Computed values

According to GGA-PBEsol, PtPdCu3 [Imm2] has a D(E) averaged from about 0.2 eV below to about 0.2 eV above EF of 0.543 states/eV per atom.